First-principles data

Q: What does r2SCAN+rVV10 on rescaled rev-vdW-DF2 geometries give for substitutional I at the Ru site 4.3 Å below the Al-terminated RuAl(100) surface (remark: the same calculation in rev-vdW-DF2 missed its lab check on pure metals)?
A: The substitution energy ΔE_sub (I source: HI gas minus 0.5 H₂, Ru sink: solid Ru) is 4.08 eV.

Task: estimate the r2SCAN+rVV10 result for an O atom (in CO; bonded to C) of reacted Mo(CO)6 (split into C5MoO5 (on Al and Ni) and CO (on Ni)) on clean NiAl(110) surface (coverage 1.08 × 10¹⁴ cm⁻²) (remark: other products may be lower).
Answer: d_O-C 1.15 Å and height above the topmost non-hydrogen atom of the adsorbate-free surface 2.9 Å

Task: estimate the r2SCAN + Boltzmann transport with a constant mean free path result for Heusler Pd₂HfAl (relaxed using the r2SCAN functional) (remark: this method missed its lab check; the lattice has imaginary phonons at 295 K in one or more functionals; the bands' parts of the mean Hall coefficient nearly cancel, so unequal scattering could change even its sign).
Answer: 1/(e·abs(mean RH)) at 295 K 50.8 ×10²² cm⁻³ and ratio of Hall mobility to mean free path (in nm) at 295 K 0.110 cm² V⁻¹ s⁻¹

Q: What does PBEsol give for HfO₂ (hafnium dioxide) [P2₁/c] (monoclinic baddeleyite phase, a < b < c, β = 100°, [001] tension, all other stress components relaxed)?
A: The tensile Cauchy stress σ at a strain of 8.8% is 18.8 GPa and the tensile Cauchy stress σ at a strain of 9.1% is 18.6 GPa.

Q: What does ωB97M-V//r2SCAN+rVV10 give for the reaction N-H* + SiH3(NSi2H6) → N-SiH2(NSi2H6)* + H2 (first ligand exchange) on β-phase Si₃N₄(0001) with surface group densities of 6.0 nm⁻² (NH₂) and 6.0 nm⁻² (NH) (1.50 nm² slab cell) (remark: not checked against measurements)?
A: The ΔE_ads before reaction (negative if bound) is -0.55 eV, the ΔE_rxn from the separated reactants to the separated products is -0.78 eV, the overall reaction energy at the best site found, separated reactants to separated products is -0.99 eV and the reaction energy from separated reactants to adsorbed products, before desorption is -0.73 eV.

Task: estimate the LDA result for polar orthorhombic Hf₀.₅Zr₀.₅O₂ (space group 29) with cation-site Lu at 6.25% and compensating O vacancies on 1.56% of the O sublattice (coherently strained (111) film, +2% biaxial, disorder represented by one Hf₁₅Zr₁₅Lu₂O₆₃ quasirandom cell, single ferroelectric domain, 1-axis long, 3-axis parallel to the fluorite-referenced polarization) (remark: not checked against measurements).
Answer: 33 component of the piezoelectric stress tensor e -1.17 C/m², 31 component of the piezoelectric stress tensor e -1.33 C/m², 32 component of the piezoelectric stress tensor e -1.50 C/m², 15 component of the piezoelectric stress tensor e -0.15 C/m² and 24 component of the piezoelectric stress tensor e 0.82 C/m²

Task: estimate the rev-vdW-DF2 result for CHF3 adsorbed on TiN(111), with a full layer of O in the places of the next N, and H on one O in three (coverage 1.08 per nm², intact) (remark: not checked against measurements; an idealized termination).
Answer: binding energy to the surface (negative if bound) -0.34 eV

Task: estimate the r2SCAN+rVV10 result for SnBr4 adsorbed on bare Cu(111) (coverage 1.14 per nm², reacted: split into SnBr2 (on Cu) and 2 × Br (on Cu), 2 Br-Sn bonds opened).
Answer: nonlocal dispersion contribution to the adsorption energy -0.96 eV